Computed values

- am-InGaZnO4 with a surface OH concentration of 6.9 per nm², surface O atom (bonded to Ga and In; accepting an H bond from N; 0.4 Å below the adsorbate-free surface's top heavy atom) beside reacted Ta(NMe2)5 (turned into C10H31N5Ta (with H from the slab, on Ga and O)), 0.86 nm⁻² coverage: r2SCAN+rVV10 (remark: one small patch, and a learned potential made the glass; the surface is metastable, as it has a lower form; other products may be lower) O-Ga bond distance 1.84 Å, O-In bond distance 2.01 Å, d(H···A) of the H-bond accepted from N 1.45 Å